DFT results

r²SCAN+rVV10 gives aluminum arsenide (AlAs) an E_form of -0.61 eV atom⁻¹. Experiment gives it a formation enthalpy of -116.32 kJ/mol (298.15 K).